Calculated properties

PET-OMAD-S (machine-learned potential) predicts that LaRh2B2N [I4/mmm] (remark: without LO-TO splitting) has an ω<sub>max</sub>(Γ) of 1128 cm^-1.
HSE06+D3 gives Ca<sub>2</sub>AsPS<sub>6</sub> [No. 146] (under biaxial strain of +1% in the (0001) plane, other dimensions fixed) a calculated band gap of 3.45 eV.
B3LYP gives Mg3Se2Te [Imm2] an average volume per atom of 29.4 Å3/atom.
r2SCAN gives CsCuSe [No. 63] (remark: without LO-TO splitting) an ω<sub>max</sub>(Γ) of 332 cm^-1.
PET-OMAD-S (machine-learned potential) predicts that Ag<sub>2</sub>HgSnS<sub>2</sub>Se<sub>2</sub> [No. 42] (under biaxial strain of +1.2% in the (001) plane) has an average volume per atom of 25.7 Å3/atom.
PET-MAD-S 1.6 (machine-learned potential) gives InGaAl2P2Sb2 [Pm] a B<sub>0</sub> of 59 GPa.
r2SCAN predicts that TiNbC [No. 109] has a formation energy per atom of -0.66 eV per atom.
PBEsol predicts that SrCa2NAs [P4/mmm] has an average volume per atom of 22.4 Å3/atom.
HSE06 predicts that CdSiGeO5 [C2/c] has a calculated band gap of 3.89 eV.
HSE06 predicts that Ga3BN2P2 [P3m1] has an elastic stiffness coefficient c<sub>33</sub> of 356.0 GPa, an elastic stiffness coefficient c<sub>44</sub> of 67.33 GPa, a VRH Poisson's ratio of 0.249, a Vickers hardness predicted by an empirical model of 12.94 GPa, a speed of sound (longitudinal, polycrystalline) of 7.355 km/s and a transverse acoustic velocity v<sub>T</sub> in polycrystalline form of 4.255 km/s.
PBEsol gives InPd [No. 194] (remark: without LO-TO splitting) an ω<sub>max</sub>(Γ) of 194 cm^-1.
HSE06 gives CsBi<sub>2</sub>F<sub>7</sub> [No. 65] (at a pressure of 5 GPa) a calculated direct gap E<sub>g</sub>,dir of 5.008 eV.
HSE06 predicts that SrSc<sub>2</sub>O<sub>4</sub> [No. 40] has a calculated band gap of 4.92 eV.
SCAN+rVV10 predicts that Ge<sub>3</sub>C [No. 160] has a formation energy per atom of 0.57 eV per atom.
r2SCAN gives BaCaSn<sub>2</sub>O<sub>6</sub> [No. 44] a ρ of 6.340 g/cm^3, an average nearest-neighbor distance ⟨d<sub>NN</sub>⟩ of 2.150 Å, a unit-cell edge length a of 5.776 Å, a lattice constant b of 8.066 Å, a c-axis length of 5.743 Å and a ⟨d⟩ from the Ba site to its 5 NNs of 2.706 Å.
PBEsol gives CoMoCu [No. 129] a formation energy per atom of 0.15 eV per atom.